DFT results

* MnFe2Pt2Pd5 (space group P4/mmm, #123): r2SCAN formation energy -0.20 eV/atom
* Cs2SiS3 (space group C2/m, #12): BLYP (remark: doubtful: it includes the strain energy of another functional's geometry) formation energy -1.18 eV/atom
* MgPb2Sn2Se5 (space group R3m, #160): PBEsol formation energy -0.62 eV/atom
* La2Au2AlInGa4 (space group Pmm2, #25): r2SCAN+rVV10+SOC formation energy -0.73 eV/atom
* AlB4P4Sb (space group Imm2, #44): mBEEF (remark: doubtful: it includes the strain energy of another functional's geometry) formation energy -0.18 eV/atom
* AuCd2InSe4 (space group Cm): r2SCAN formation energy -0.55 eV/atom
* Pb2SnCdTe4 (space group C2/m): SOGGA (remark: doubtful: it includes the strain energy of another functional's geometry) formation energy -0.30 eV/atom
* CoRh6Ni (space group I4/mmm): PET-OMat-S (machine-learned potential) formation energy 0.05 eV/atom
* Zr2I5F (space group Amm2, #38): r2SCAN+D3(BJ) formation energy -1.72 eV/atom
* AgAuPbO2 (space group C2/c): MACE-MPA-0 (machine-learned potential) formation energy -0.62 eV/atom
* Ir2Pt3Cu2 (space group R3m, #160): PET-OMat-S (machine-learned potential) formation energy 0.03 eV/atom
* Pt2Se3 (space group R-3m, #166): vdW-DF-C09 (remark: doubtful: it includes the strain energy of another functional's geometry) formation energy -0.26 eV/atom
* Cu2InGaS4 (space group I-42m, #121): PET-OMAD-S (machine-learned potential) formation energy -0.56 eV/atom
* Zn2GaIn (space group Pmma, #51): MACE-MPA-0 (machine-learned potential) formation energy 0.05 eV/atom
* Ba2CoAuN2 (space group Pmmm): PBEsol formation energy -0.41 eV/atom
* Ge5SnS5Te (space group P3m1, #156): SevenNet-l3i5 (machine-learned potential) formation energy -0.18 eV/atom